DFT results

At the DFT (r2SCAN) level, Gd3Sn7 (space group Cmmm) shows a computed band gap E_g of 0.0 eV.